Simulation summary

gaseous Mo(NH2)2, name: diamidomolybdenum by ωB97X-D3(BJ) → zero-point energy E_ZP 1.355 eV, lowest harmonic vibrational frequency 119 cm^-1, maximum harmonic vibrational wavenumber 3627 cm^-1
the gas-phase ion-pair formation e⁻ + GeCl3(NSi2H6) → GeCl3⁻ + NSi2H6⁺ (rearranged) + e⁻ by PBE0-D3(BJ)//ωB97X-D3(BJ) (remark: not checked against measurements) → thermochemical threshold E_th(0 K) 5.80 eV